Calculated properties

| crystal | symmetry | system | functional | remark | d(Al–Al) (most elongated Al–Al bond, shear strain γ = 17.5%) [Å] | d(Al–Al) (most elongated Al–Al bond, shear strain γ = 18.6%) [Å] | d(Al–Al) (most elongated Al–Al bond, shear strain γ = 21%) [Å] | d(Al–Al) (most elongated Al–Al bond, shear strain γ = 24.5%) [Å] |
|---|---|---|---|---|---|---|---|---|
| Al (aluminum) | Fm-3m | shear plane (111), shear direction [1-10], remaining stresses zero | r2SCAN | past the first instability in r2SCAN | 3.109 | 3.134 | 3.187 | 3.267 |